Simulation summary

- Hf(NMe2)4 adsorbed on GaN(10-10), with one OH on each top Ga and one H on each top N, coverage 1.01 per nm², intact: RPBE-D3//r²SCAN+rVV10 (remark: not checked against measurements; at best metastable, as a reacted form is lower in r2SCAN+rVV10) adsorption energy E_ads (negative = exothermic) -1.23 eV